- OH-terminated amorphous SiO₂ (4.1 OH nm⁻²), tricarbonyl(1,3-cyclohexadiene)ruthenium adsorbed on a full inhibitor layer of bis(dimethylamino)dimethylsilane (bound by SiMe2(NMe2)2 + H* → SiC4H12N* + C2H7N; 2.1 per nm²), less one molecule per cell,, 1.45 nm² surface unit cell, gas-phase pressure of 10 Pa: transition-state theory on HSE06-D3(BJ)//r2SCAN+rVV10 (remark: not checked against measurements; one patch of a glass that a learned potential made; the reference layer relaxed to a lower form; the slab has a lower form; with estimated vibrations) log10 of the equilibrium fractional coverage by the intact molecule, ignoring reactions (250 °C) -7.7